Calculated properties

orthorhombic HfV2Al3In [Fmm2] by LAK (remark: doubtful: it includes the strain energy of another functional's geometry) => energy of mixing from HfV2In4 and HfV2Al4 in the I4/mmm structure 36.68 meV/atom